Crystal	Symmetry	Theory	Result
delafossite CuScO2	R-3m	DFT-r2SCAN	r2SCAN full-QHA average linear CTE at room temperature 3.7 ppm/°C; degree of cancellation of the positive thermal expansivity contribution by negative-γ phonon modes at room temperature (r2SCAN meta-GGA) 37 %; r2SCAN lattice thermal conductivity to linear CTE ratio κ_L/α at room temperature 6.25 MW/m
ordered In0.2Al0.8P	No. 82	r2SCAN+rVV10	r2SCAN full-QHA average linear CTE at room temperature 3.5 ppm/°C; degree of cancellation of the positive thermal expansivity contribution by negative-γ phonon modes at room temperature (r2SCAN with dispersion correction) 24 %; relaxation strength for thermoelastic damping at room temperature in r²SCAN with van der Waals corrections 1.76 parts per thousand
Al3O3N	P63/m	DFT-r2SCAN	r2SCAN full-QHA average linear CTE at room temperature 1.1 ppm/°C; degree of cancellation of the positive thermal expansivity contribution by negative-γ phonon modes at room temperature (r2SCAN meta-GGA) 56 %
V3Cr3GaGe	No. 206	DFT-r2SCAN	r2SCAN full-QHA average linear CTE at room temperature 12.5 ppm/°C; degree of cancellation of the positive thermal expansivity contribution by negative-γ phonon modes at room temperature (r2SCAN meta-GGA) 0.00 %